{"formula": "AlH2I adsorbed on the Al/Sc-terminated Al3Sc(111) surface", "xc": "rev-vdW-DF2", "remark": "some starts fell apart, so it may be short-lived", "d_min(Al_ads-Al_surf) [Å]": 2.61, "d(Al_ads–Sc_surf), shortest [Å]": 2.87, "d(H_ads–Al_surf), shortest [Å]": 1.85, "d(H_ads–Sc_surf), shortest [Å]": 2.10, "d(I_ads–Sc_surf), shortest [Å]": 3.10, "longest aluminum-hydrogen bond length in the adsorbate [Å]": 1.88}
{"formula": "AlCpI adsorbed on Al-terminated θ-CuAl2(001)", "xc": "rev-vdW-DF2", "d_min(Al_ads-Al_surf) [Å]": 2.63, "d(I_ads–Al_surf), shortest [Å]": 2.75, "longest aluminum-carbon bond length in the adsorbate [Å]": 2.42, "longest C-C bond length in the adsorbate [Å]": 1.43, "Al-I bond length of the adsorbed species [Å]": 2.98}